Calculated properties

compound  case  theory  remark  O 1s BE shift (initial state only) vs. mean O BE of the defect-free film [eV]  O 1s binding energy shift in the initial-state approximation, relative to the same atom without the defect [eV]
non-crystalline In–Ga–Zn oxide with [In]:[Ga]:[Zn] = 3:1:2  O atom (bonded to 1 In and 2 Zn; 3.49 Å from the defect) at an O vacancy holding one H (charge +1; as H on metal; the missing O was bonded to 3 In and 1 Ga; nearest metals In at 2.0 Å, In at 2.2 Å, In at 2.3 Å, Ga at 2.8 Å and Zn at 3.2 Å)  DFT-r2SCAN  not checked against measurements; a learned potential made the glass; without the cell's charged background, about 0.2 eV higher per unit of positive charge; with the core hole its sign may differ  -0.37  -0.05
amorphous InGaZnO4 of low density (4.75 g/cm³)  O atom (bonded to 1 Ga and 2 Zn; 3.91 Å from the defect) at an O vacancy (charge +2; the missing O was bonded to 2 In and 1 Zn; nearest metals Zn at 2.4 Å, Zn at 2.8 Å, In at 2.9 Å, Ga at 3.9 Å and Zn at 4.0 Å)  DFT-r2SCAN  not checked against measurements; a learned potential made the glass; includes a lasting rearrangement of the glass; without the cell's charged background, about 0.2 eV higher per unit of positive charge; with the core hole its sign may differ  0.04  0.36
amorphous Ga-Zn mixed oxide with a molar Ga-to-Zn ratio of 2:1  O atom (bonded to 2 Ga and 1 Zn; 2.68 Å from the defect) at an O vacancy (charge +2; the missing O was bonded to 3 Ga; nearest metals Ga at 2.4 Å, Ga at 2.5 Å, Ga at 2.6 Å, Ga at 2.8 Å and Zn at 3.0 Å)  DFT-r2SCAN  not checked against measurements; a learned potential made the glass; includes a lasting rearrangement of the glass; without the cell's charged background, about 0.2 eV higher per unit of positive charge; with the core hole its sign may differ  -0.41  0.14
amorphous In-Zn mixed oxide with a molar In-to-Zn ratio of 1:1  O atom (bonded to 4 Zn; 2.34 Å from the defect) at interstitial H (charge +1; as a hydroxyl; nearest metals Zn at 2.5 Å, Zn at 2.6 Å, Zn at 2.6 Å, Zn at 2.7 Å and Zn at 2.7 Å)  DFT-r2SCAN  not checked against measurements; a learned potential made the glass; the structure isn't a minimum in HSE06; includes a lasting rearrangement of the glass; without the cell's charged background, about 0.2 eV higher per unit of positive charge; with the core hole its sign may differ  0.48  0.09